Si, C-C pair (C_{i}–C_{Si}), charge -1, spin 1/2, about C2v symmetry, nucleus: Si with 4 Si at 2.34 to 2.36 Å, 5.49 Å from the atom with the most spin, mean of 4 alike | HSE | net spin on the atom (in its Voronoi cell) 0.009 electrons | net s spin on the atom (in its PAW sphere) 0.001 electrons | net p spin on the atom (in its PAW sphere) 0.002 electrons